{"compound": "Ag2Pd3Zn", "space_group": "P4/mmm", "method": "N12", "frequency of the lowest Γ-point optical mode (negative values denote imaginary frequencies) [cm^-1]": 106.0}
{"compound": "tetragonal Ti2Au3Ag", "space_group": "P4mm, No. 99", "method": "HSE06", "density of states within about 0.2 eV of the Fermi energy [states/eV per atom]": 0.312, "spin polarization P close to the Fermi level [%]": 36.43, "maximum local spin moment [μ_B]": 0.637}
{"compound": "BaAuAl2Ge", "space_group": "I4mm", "method": "SevenNet-0 (machine-learned potential)", "isotropic shear modulus μ (Hill approximation) [GPa]": 16.39, "E_VRH [GPa]": 44.65, "second-order elastic constant C11 [GPa]": 82.67, "second-order elastic constant C12 [GPa]": 44.18, "second-order elastic constant C13 [GPa]": 43.52, "second-order elastic constant C33 [GPa]": 62.28}
{"compound": "tetragonal AgCu2Al", "space_group": "I4/mmm, No. 139", "method": "PBEsol", "average volume per atom [Å³/atom]": 13}